Calculated properties

PtPd5 in P4/mmm was studied in r²SCAN (remark: without LO-TO splitting), where its top optical phonon equals 214 cm⁻¹.
Ru3Mn3Nb2TaTi3 in Cmm2 was studied in r²SCAN, where its volume equals 14.3 Å³ per atom.
Within optB88-vdW, Zn3InAlSe6 in R3 is found to have a calculated band gap of 1.19 eV.
Within TM, ordered Zr4Al0.5In0.5 in P4/m is found to have a density of states within about 0.2 eV of the Fermi level of 1.126 states/eV per atom.